[PBEsol+SOC] MnCuGa(11-20) in P-6m2, 6.1 Å slab: surface energy per unit area = 1.7 J m⁻²
[PBEsol] Mo8Rh4Al3Ni in I4/mmm: longitudinal acoustic velocity (polycrystalline average) = 6.330 km s⁻¹, polycrystalline transverse sound velocity = 3.352 km s⁻¹, Debye characteristic temperature from elastic data = 458.9 K
[HSE06] Rh2CuAl in Fm-3m: mean density of states in a window of roughly ±0.4 eV centred on E_F = 0.547 states/eV per atom
[LDA] In2BiTe in Cmcm (remark: doubtful: it includes the strain energy of another functional's geometry): formation energy from the elements = -0.1 eV per atom
[r²SCAN] Fe5Si3 in P6_3/mcm, nickel substituting for silicon, 1 out of 12: energy of substitution = 0.7 eV
[r²SCAN] BaZn2AlSn(100) in I4mm, 4.6 Å slab: workfunction = 3.4 eV
[HSE06] Ru2CoNi3Al6 in P3m1, neutral Ni vacancy (site 1 of 3), 36-atom cell, from the pure elements (remark: doubtful: it includes the strain energy of another functional's geometry): defect formation enthalpy ΔH_f = 0.8 eV
[MACE-MPA-0 (machine-learned potential)] MgZr2Ti in P4/mmm: formation energy from the elements = 0.0 eV per atom